Computed values

formula; space group; method; result
Hf2CoIrSb2; Pm; r2SCAN; energy separation between the two highest valence bands 0.00 eV
La2Rh2Ge; #15; r2SCAN; "average Bader charge of La 1.36 e; average Bader charge of Rh -1.08 e; average Bader charge of Ge -0.55 e"
KTl3Zn2F8; #164; HSE06; "theoretical minimum vertical gap between the valence and conduction bands 5.24 eV; theoretical Eg^SOC 5.05 eV; theoretical lowest direct bandgap including spin-orbit interaction 5.09 eV"
ThMg2; #227; r2SCAN; "L* 91; a* -4; b* 3; metric chroma C*ab 5"
Ag3Zn7Ga; #156; r2SCAN; "intensity reflection coefficient at 450 nm 81 %; intensity reflection coefficient at 550 nm 80 %; intensity reflection coefficient at 633 nm 80 %; intensity reflection coefficient at 650 nm 79 %"
GdAgTe2; P-421m; r2SCAN+rVV10; formation energy from the elements -1.06 eV/atom
CsCrH4; #12; r2SCAN; "electron mass 24° off the c-axis 0.71 m₀; electron effective mass along a direction 16° from [101] 2.2 m₀; electron effective mass along b 3.1 m₀"
FrAsCl6; #15; r2SCAN+rVV10; energy separation between the two highest valence bands 0.04 eV
ZnGe2F6; C2/c; r2SCAN; volume per atom 14.8 Å^3/atom
BaCaSi2; Amm2; r2SCAN; "bare conduction-electron plasma energy Ep 2.43 eV; minimum Drude plasma frequency over polarization directions 1.51 eV; first (lowest) plasmon energy 11.39 eV; solar absorptivity of the opaque material 62 %; T_vis of a 10 nm film 34 %; spectral width of the hyperbolic regime 0.00 eV"
Ag2HgGeSeS3; #8; r2SCAN; "elastic shear modulus 15.4 GPa; elastic modulus 42.0 GPa; negative ratio of transverse to axial strain 0.37; mass density 5.77 g/cm³; bulk modulus 52.2 GPa; universal anisotropic index 0.84"
Yb2AmNbO6; #7; r2SCAN; "Yb 5d PDOS at EF (states/eV/Yb atom) 0.022; Yb 4f PDOS at EF (states/eV/Yb atom) 3.01; Am 6d PDOS at EF (states/eV/Am atom) 0.020; Am 5f PDOS at EF (states/eV/Am atom) 1.39; Nb 4d PDOS at EF (states/eV/Nb atom) 0.098; O 2p PDOS at EF (states/eV/O atom) 0.034"
HgGaAlS4; #82; r2SCAN; "electron DOS effective mass 0.27 m₀; CB effective density of states at 300 K 3.5e+18 cm^-3; energy separation to the next conduction band 1.51 eV; mh 1.7 m₀; density of states effective mass of holes 5.6 m₀; valence band effective density of states Nv at 300 K 3.3e+20 cm^-3"
In4SnSe7; #7; HSE06; "theoretical minimum vertical gap between the valence and conduction bands 2.24 eV; theoretical Eg^SOC 2.14 eV; theoretical lowest direct bandgap including spin-orbit interaction 2.14 eV"
PtZn2Ga8; #12; r2SCAN; "L* 87; a* 0.00; b* 0.00; metric chroma C*ab 0.00"
Nb8Pd; #139; r2SCAN; product of resistivity and electron mean free path along the least favourable axis 11.4 ×10⁻¹⁶ Ω m²
BaCaNi3; #156; r2SCAN with spin–orbit coupling; "magnetocrystalline anisotropy K 0.048 MJ/m³; magnetic anisotropy ΔE 0.018 meV per magnetic atom"
Zn3(PO4)2·8H2O; #12; r2SCAN+rVV10; formation energy from the elements -1.47 eV/atom
Rb2MnCrS4; #70; r2SCAN+rVV10; "mean Bader basin volume V_Bader of Rb 28.2 Å3; mean Bader basin volume V_Bader of Mn 13.4 Å3; mean Bader basin volume V_Bader of Cr 10.2 Å3; mean Bader basin volume V_Bader of S 34.1 Å3"
TlFe(PO4)2; #119; HSE06; "theoretical minimum vertical gap between the valence and conduction bands 3.37 eV; theoretical Eg^SOC 3.37 eV"
Gd4Cu2O; #139; r2SCAN; "dNN(Gd–O) 2.36 Å; dNN(Gd–Cu) 2.68 Å"
CuCo2Fe3(PO4)6; #146; r2SCAN+U; formation energy from the elements -1.97 eV/atom
Sr3Pd20P6; Fm-3m; r2SCAN; "mean Bader basin volume V_Bader of Sr 15.8 Å3; mean Bader basin volume V_Bader of Pd 17.1 Å3; mean Bader basin volume V_Bader of P 12.8 Å3"
CsMnPaSe3; Cmcm; r2SCAN+rVV10; Fermi-level density of states g(EF) in the presence of SOC 0.16 per eV per atom
Sb2XeF12; P21; r2SCAN+rVV10; formation energy from the elements -2.11 eV/atom
C7H14Cl2N6OS2; #2; r2SCAN+rVV10; "energy above the hull (EAH) 212 meV atom⁻¹; energy of cohesion 4.21 eV/atom; mass density 1.65 g/cm³"
Pb3TiO6; Cmc21; r2SCAN shifted to the HSE06 gap; "theoretical absorption onset relative to the band gap 0.18 eV; optical absorption edge at 10 μm⁻¹ (direct transitions only) 2.66 eV; direct optical absorption coefficient α at λ = 589 nm 0.00 per μm; theoretical maximum power conversion efficiency of a 0.5 μm thick solar cell from direct absorption 17.5 %"
InSnSe3; #2; r2SCAN+rVV10; "4p orbital population per Se atom (occupied states) 4.5; occupied Se 4p band center relative to the Fermi level -2.92 eV"
NaMgAl(SO4)3; #161; r2SCAN; "dNN(S–O) 1.44 Å; dNN(Al–O) 1.90 Å; dNN(Mg–O) 1.96 Å; dNN(Na–O) 2.42 Å"
YCu4Au; #216; r2SCAN; volume per atom 14.7 Å^3/atom
V4O7F5; #1; r2SCAN+U; "electron DOS effective mass 5.8 m₀; CB effective density of states at 300 K 3.5e+20 cm^-3; energy separation to the next conduction band of the same spin 0.12 eV; mh 38 m₀; density of states effective mass of holes 20 m₀; valence band effective density of states Nv at 300 K 2.2e+21 cm^-3"
Ta4VRu3; P4/mmm; r2SCAN; product of resistivity and electron mean free path along the least favourable axis 17.0 ×10⁻¹⁶ Ω m²